Computed values

[DFT (PBEsol)] FeF2 [Pbcn], (001) surface, 9.8 Å film (remark: not the ground state): nearest-neighbor distance averaged over all atoms = 1.992 Å, slab thickness between the outermost nuclei = 8.624 Å, min. internuclear distance = 1.933 Å
[DFT (PBEsol)] Li2ZnSi [F-43m], (110) surface, 4.2 Å film: nearest-neighbor distance averaged over all atoms = 2.485 Å, slab thickness between the outermost nuclei = 2.630 Å, min. internuclear distance = 2.411 Å
[HSE06 hybrid DFT] (11-20) Sc2Te3 surface [R-3, No. 148], 3.5 Å thick: nearest-neighbor distance averaged over all atoms = 2.751 Å, slab thickness between the outermost nuclei = 2.482 Å, min. internuclear distance = 2.719 Å
[DFT (PBEsol)] (100) Mn4FeNi5 surface [C2/m, No. 12], 11.5 Å thick: nearest-neighbor distance averaged over all atoms = 2.402 Å, slab thickness between the outermost nuclei = 10.42 Å, min. internuclear distance = 2.249 Å